Al<sub>4</sub>Mg<sub>2</sub>Sr<sub>3</sub> [C2/m], (010)-oriented surface, film thickness 9.6 Å
functional: HISS
density of states within about 0.2 eV of the Fermi level: 0.412 states/eV per atom

LiBrF<sub>4</sub> [I-4], V<sub>F</sub><sup>0</sup>, relative to the pure elements, supercell of 48 atoms
functional: HSE06
remark: doubtful: it includes the strain energy of another functional's geometry
formation energy: 2.3 eV